With hybrid DFT (HSE06), we obtain for Er on In's site in bixbyite In2O3 [Ia-3] (C2-symmetric In site, charge +2) an on-site force constant of Er (softest direction) of 16.3 eV/Å², an on-site force constant of Er (intermediate direction) of 21.4 eV/Å² and an on-site force constant of Er (stiffest direction) of 26.3 eV/Å².